First-principles data

formula & symmetry & method & E$_{form}$ [eV/atom] \\
\hline
Pt4Ag5 & I4/mmm & DFT (r2SCAN) & 0.02 \\